{"compound": "ordered InSb₀.₂₅P₀.₇₅", "space_group": "P4̄3m", "method": "r²SCAN", "a-axis lattice constant [Å]": 6.068}
{"compound": "ordered Hg₀.₄Zn₀.₆S₀.₈Se₀.₂ (112̄0) surface", "space_group": "R3m", "system": "4.0 Å thick film", "method": "PBEsol", "mean nearest-neighbour (NN) spacing [Å]": 2.296, "slab thickness d between the centres of the outermost atoms [Å]": 2.600, "separation of the closest pair of atoms [Å]": 2.234}
{"compound": "CaZn2Sb2", "space_group": "P-3m1", "system": "(11-20) surface, 9.0 Å film", "method": "PBEsol", "electron affinity (EA) [eV]": 3.1}
{"compound": "ordered Si₀.₅Ge₀.₅", "space_group": "Cm", "system": "V_Ge[0] defect (site 3 of 5), 30-atom supercell", "method": "PBEsol", "computed HOMO-LUMO gap [eV]": 0.000}
{"compound": "ordered W₀.₆Mo₀.₄ (010) surface", "space_group": "Fmmm", "system": "8.9 Å thick film", "method": "PBEsol", "E_vac − EF [eV]": 4.9}
{"compound": "InAl₂As₃ (100) surface", "space_group": "I4̄m2", "system": "4.1 Å thick film", "method": "revPBE", "remark": "doubtful: it includes the strain energy of another functional's geometry", "surface energy σ [J m⁻²]": 0.4}
{"compound": "ordered In₀.₅Ga₀.₅P₀.₅As₀.₅ (010) surface", "space_group": "Cm", "system": "6.1 Å thick film", "method": "PBE", "ionisation energy [eV]": 5.1}
{"compound": "ordered Sc₀.₅In₀.₅N", "space_group": "P4/mmm", "method": "r²SCAN", "isotropic shear modulus μ (Hill approximation) [GPa]": 126.5, "E_VRH [GPa]": 313.1, "ΔH_mix relative to InN (Fm3̄m) and ScN (Fm3̄m) [meV atom⁻¹]": 60.60, "Poisson's ratio from the Hill-averaged bulk and shear moduli": 0.237, "longitudinal wave speed cL in a polycrystal [km/s]": 7.557, "polycrystalline shear wave velocity [km/s]": 4.435}